NbNiAs (space group Pnma), (112) surface, no spin / r²SCAN / γ_surf 1.45 J/m2
PdZnIn(101) surface (space group Pnma, #62) / r²SCAN / γ_surf 0.93 J/m2
Zr3Ga3Al(20-1) surface (space group C2/m, #12) / r²SCAN / γ_surf 1.68 J/m2
SiAs4Se8 (space group P1), (1-10) surface / r²SCAN+rVV10 / γ_surf 0.21 J/m2
ordered MgTe0.25Se0.75(100) surface (space group Pmn2_1, #31) / r²SCAN+rVV10 / γ_surf 0.55 J/m2
LuBi(BO3)2(10-14) surface (space group R-3, #148) / r²SCAN / γ_surf 0.64 J/m2
K3Mg2Cl7 (space group I4/mmm), (101) surface / r²SCAN+rVV10 / γ_surf 0.32 J/m2
Nb6FeRh (space group Pm-3), (111) surface / r²SCAN / γ_surf 2.65 J/m2